DFT results

AlN(10-10), with one NH2 on each top Al and one H on each top N, reaction NH2* + H2O2 → OOH* + NH3 (surface group's replacement), 0.93 nm² cell by HSE06-D3(BJ)//r2SCAN+rVV10 (remark: not checked against measurements; other bonds change too) => energy barrier relative to the adsorbed reactants 0.82 eV, ΔE‡ relative to separated reactants 0.07 eV, activation energy of the back reaction from an intermediate 0.21 eV
(101̄0) α-quartz SiO₂ bearing 7.6 vicinal OH groups per nm², etch step (*O)2SiF2 + HF(g) → (*O)SiF3 + *OH (HF breaking the Si-O back bond; once the site has reacted with 1 HF), computational cell spanning 1.31 nm² in the surface plane by HSE06-D3(BJ)//r2SCAN+rVV10 (remark: r2SCAN+rVV10 missed its lab check on barriers) => activation barrier relative to the adsorbed reactants 1.65 eV, E(TS) − E(separated reactants) 0.95 eV, reverse barrier 1.17 eV
diamond(001) (2×1), H-covered apart from the site, reaction C2H4(g) → C2H4* (addition to dangling bonds; one C atom bonds to each site) at the two atoms of one dimer (bare C and bare C), cell cross-section 1.01 nm² parallel to the surface by rev-vdW-DF2//r2SCAN+rVV10 (remark: r2SCAN+rVV10 missed its lab check on barriers) => activation barrier relative to the adsorbed state 1.57 eV, apparent activation energy (TS relative to the separated reactants) 1.38 eV, reverse barrier 4.38 eV, energetic span of the reaction path (largest rise from any state to a later one) 1.57 eV
H-passivated Si(100)-(2×1), each dimer atom bonded to one H, reaction Si-H* + Cu(hfac)2 → Si-Cu(hfac)* + Hhfac (ligand exchange on a hydrogen-ended surface), cell cross-section 1.18 nm² parallel to the surface by rev-vdW-DF2//r2SCAN+rVV10 (remark: not checked against measurements; crowded by its periodic images) => activation barrier relative to the adsorbed state 1.00 eV, apparent activation energy (TS relative to the separated reactants) 0.27 eV, reverse activation energy from the adsorbed products 0.66 eV
fluorinated bixbyite Y2O3(111), with 9.3 F per nm², etch step *YF2 + *O + HF(g) + HF(g) → *YF2-F + *O-H + HF(g) (HF splitting its H-F bond over YF2 and O, with a second HF as the proton's relay), at a site with one Y that starts bonded to O at 2.20, O at 2.22, O at 2.28, O at 2.33, F at 2.29 and F at 2.38 Å, 1.94 nm² cell by r2SCAN+rVV10 (remark: not checked against measurements; no saddle was found; the barrier from the intact adsorbed state is unknown; the surface has many forms, and lower ones may exist) => energy barrier measured from the path's initial state 0.00 eV, ΔE_overall (maximum of later-state minus earlier-state energy, incl. desorption) 0.82 eV
NH₂/NH-terminated β-Si₃N₄(0001) (6.0 NH₂/nm², 6.0 NH/nm²), etch step (*N)2(*NH)Si(OH) + H2O(g) + NH3(g) → (*N)(*NH)Si(OH)2 + *NH + NH3(g) (H2O breaking the Si-N back bond (to *N), with NH3 as the proton's relay), computational cell spanning 1.50 nm² in the surface plane by rev-vdW-DF2//r2SCAN+rVV10 (remark: r2SCAN+rVV10 missed its lab check on barriers) => activation barrier relative to the adsorbed reactants 2.27 eV, E(TS) − E(separated reactants) 1.36 eV, reverse activation energy relative to the adsorbed products 0.61 eV, ΔE_overall (maximum of later-state minus earlier-state energy, incl. desorption) 2.27 eV
W(110) surface, no adsorbates or surface termination groups, reaction Cu(acac)2 → Cu(acac)* + acac* (dissociative adsorption), cell cross-section 1.13 nm² parallel to the surface by r2SCAN+rVV10 (remark: this method missed its lab check on barriers; a higher saddle may lie on the way; a lower path may exist; crowded by its periodic images; the saddle covers only a later part of the step) => activation barrier relative to the adsorbed state 0.64 eV, apparent activation energy (TS relative to the separated reactants) -5.53 eV, energetic span of the reaction path (largest rise from any state to a later one) 0.64 eV
otherwise hydrogen-covered germanium (001)-(2×1) surface, reaction SiH2Cl* + H* → SiH2* + HCl(g) (elimination from an adsorbed fragment; the group's Cl leaves with the other site's H) at neighbouring atoms of two dimers in one row (Ge-SiH2Cl and Ge-H), cell cross-section 2.56 nm² parallel to the surface by RPBE//r2SCAN+rVV10 (remark: not checked against measurements) => activation energy (largest minimum-to-saddle rise) 2.49 eV
fluorinated α-Al₂O₃(0001), θ(F) = 10.2 nm⁻², ligand transfer F* + AlCl2(CH3) → Cl* + AlFCl(CH3), which hands Cl to a top Al atom (originally bonded to 2 O and 2 F), simulation cell with a 1.37 nm² cross-section parallel to the surface by HSE06-D3(BJ)//r2SCAN+rVV10 (remark: r2SCAN+rVV10 missed its lab check on barriers; a higher saddle may lie on the way; a lower path may exist; the starting site has a lower form) => activation barrier relative to the adsorbed state 0.67 eV, energy of the transition state relative to the isolated reactants -1.02 eV, reverse activation energy from the adsorbed products 0.38 eV
bare Nb(110), reaction N2H4 → NH2* + NH2* (dissociative adsorption), 1.23 nm² cell by rev-vdW-DF2//r2SCAN+rVV10 (remark: r2SCAN+rVV10 missed its lab check on barriers) => activation barrier relative to the adsorbed state 0.34 eV, apparent activation energy (TS relative to the separated reactants) -1.21 eV, reverse barrier 3.34 eV
H-terminated 4H-SiC(0001̄), one H per top C atom, etch step (*Si)2CH2 → the surface without it + CH2(g) (CH2 leaving; once the site has reacted with 1 H2), simulation cell with a 0.98 nm² cross-section parallel to the surface by RPBE//r2SCAN+rVV10 (remark: r2SCAN+rVV10 missed its lab check on barriers; a spin crossing wasn't calculated; no saddle was found; on the hexagonally stacked one of this polytype's two terraces) => energy barrier 3.80 eV
Ta(110) surface, no adsorbates or surface termination groups, reaction NMe2* → MeN=CH2* + H* (ligand's decomposition on a metal; following HNMe2 → NMe2* + H), cell cross-section 1.23 nm² parallel to the surface by r2SCAN+rVV10 (remark: the saddle may be that of another motion; the starting surface has a lower form) => activation barrier from the start of the path 0.02 eV
clean Si(001)-2×1, strained by −1.5% in its plane, reaction Bi (adatom) + Si (top layer) → Bi (top layer) + Si (adatom) (an adatom's exchange into the top layer), 2.29 nm² cell by RPBE//r2SCAN+rVV10 (remark: not checked against measurements; a structure isn't fully relaxed; its electronic state is in doubt; may be too high, as neighbouring dimers tilt alike at a saddle) => activation energy E_a 1.38 eV, reverse barrier 1.29 eV
otherwise clean 2×1 surface of fully strained Si₀.₅Ge₀.₅(001) on Si, in-plane strain −2.0%, reaction Ge2H5* → GeH2* + GeH3* (decomposition of an adsorbed fragment; the group's GeH3 moves to a surface Si atom that is three or more bonds from its site, and its Ge atom bonds to a surface Ge atom that is two bonds from its site) at the two atoms of one dimer (Si-Ge2H5 and Si-H), cell cross-section 2.36 nm² parallel to the surface by RPBE//r2SCAN+rVV10 (remark: r2SCAN+rVV10 missed its lab check on barriers; a bare dimer is flat rather than buckled in some state; a state with two lone dangling bonds may have a lower, spin-polarized form; one random arrangement of the alloy; other bonds change too; the forward barrier counts from a state in which a bond has already changed; the surface rearranged as it relaxed) => activation barrier from the start of the path 1.44 eV, reverse activation barrier with an intermediate as starting state 0.57 eV
bare InP(110) surface, etch step CCl4(g) → CCl3 (near the surface, with no covalent bond to it) + Cl (on 1 In) (CCl4 breaking its C-Cl bond), simulation cell with a 1.47 nm² cross-section parallel to the surface by RPBE//r2SCAN+rVV10 (remark: not checked against measurements) => activation barrier relative to the adsorbed state 0.59 eV, energy of the transition state relative to the isolated reactants 0.92 eV, reverse barrier 0.12 eV, effective barrier, defined as the largest rise from any state to a later state 0.92 eV
CoCl₂(101̄4), ligand transfer Cl* + H(Me2amd) → Me2amd* + HCl (Me2amd = N,N'-dimethylacetamidinate), which hands Me2amd to a top Co atom (originally bonded to 5 Cl), simulation cell with a 1.49 nm² cross-section parallel to the surface by RPBE//r2SCAN+rVV10 (remark: r2SCAN+rVV10 missed its lab check on barriers; a lower path may exist; the saddle may be that of another motion) => activation barrier relative to the adsorbed state 1.79 eV, energy of the transition state relative to the isolated reactants 1.33 eV, reverse activation energy from the adsorbed products 0.05 eV